DFT results

With DFT-HSE06, we obtain for SnGeSi2O8 (C2) a theoretical E_g of 5.16 eV. Calculations on a (100)-oriented Na2CdSnTe4 surface (#121) (slab thickness = 12.3 Å) with DFT-PBEsol yield a theoretical E_g of 0.81 eV. With DFT-PBEsol, we obtain for BaSrBi3Sb3 (P-4m2) a theoretical E_g of 0.00 eV. Calculations on ordered K0.5Rb1.5NiO2 (#38) with DFT-HSE06 yield a theoretical E_g of 3.82 eV.